LaScS3 (Pnma, No. 62) / DFT (r2SCAN) / energy above hull: 0.0 meV/atom / cohesive energy: 5.76 eV/atom / density: 4.07 g/cm³